DFT results

Compound & Space group & Method & Remark & Result & measured \\
\hline
NaScHfO4 & Pmc21 & hybrid DFT (HSE06) & - & calculated minimum vertical gap between the valence and conduction bands 5.83 eV; calculated energy gap including spin-orbit interaction 5.83 eV & - \\
Ruddlesden–Popper Ba₃Sn₂O₇ & - & hybrid DFT (HSE06) & - & calculated minimum vertical gap between the valence and conduction bands 3.95 eV; ρ 6.86 g/cm³; E_hull (compound itself excluded from the hull) -1 meV atom⁻¹ & - \\
α-SnWO₄ & - & DFT (r2SCAN) & - & calculated minimum vertical gap between the valence and conduction bands 1.58 eV & SnWO4 (β, P213): optical gap 2.91 eV (powder, microcubes) \\
Mg(OH)F & Pnma & hybrid DFT (HSE06) & - & calculated minimum vertical gap between the valence and conduction bands 6.99 eV & - \\
Y₅V₂O₁₂ & P1̄ & r2SCAN+U & - & calculated minimum vertical gap between the valence and conduction bands 1.05 eV & - \\
AgAuS & P2₁/m & hybrid DFT (HSE06) & - & calculated minimum vertical gap between the valence and conduction bands 1.08 eV & - \\
Ga2Si2O7 & C2/m & hybrid DFT (HSE06) & - & calculated minimum vertical gap between the valence and conduction bands 5.74 eV; calculated energy gap including spin-orbit interaction 5.74 eV; ρ 4.47 g/cm³; E_hull (compound itself excluded from the hull) 75 meV atom⁻¹ & - \\
Sm3AlS6 & Cmc21 & hybrid DFT (HSE06) & 4f levels left out & calculated minimum vertical gap between the valence and conduction bands 3.04 eV; calculated energy gap including spin-orbit interaction 3.03 eV & - \\
ABW-type CsAlSiO₄ & - & hybrid DFT (HSE06) & - & calculated minimum vertical gap between the valence and conduction bands 6.32 eV; calculated energy gap including spin-orbit interaction 6.32 eV; ρ 3.61 g/cm³; E_hull (compound itself excluded from the hull) -49 meV atom⁻¹ & - \\
(H₃O)₂TiF₆ & P321 & hybrid DFT (HSE06) & - & calculated minimum vertical gap between the valence and conduction bands 7.12 eV & - \\
Mg3ZnTe4 & P-43m & hybrid DFT (HSE06) & - & calculated minimum vertical gap between the valence and conduction bands 2.77 eV; calculated energy gap including spin-orbit interaction 2.48 eV & - \\
Ra3OsO7 & P4/mbm & DFT (r2SCAN) & - & calculated minimum vertical gap between the valence and conduction bands 0.38 eV; calculated energy gap including spin-orbit interaction 0.21 eV & - \\
alpha-Ni2P2O7 & P21/c & r2SCAN+U & - & calculated minimum vertical gap between the valence and conduction bands 3.79 eV & - \\
Rb₃Mn₂Br₇ & I4/mmm & hybrid DFT (HSE06) & - & calculated minimum vertical gap between the valence and conduction bands 4.62 eV; calculated energy gap including spin-orbit interaction 4.38 eV & - \\
In₂Ga₄O₉ & P3̄c1 & DFT (r2SCAN) & - & calculated minimum vertical gap between the valence and conduction bands 2.76 eV & - \\
Sc₂Se₃ & Fddd & hybrid DFT (HSE06) & - & calculated minimum vertical gap between the valence and conduction bands 1.47 eV; calculated energy gap including spin-orbit interaction 1.30 eV & band gap 2.13 eV \\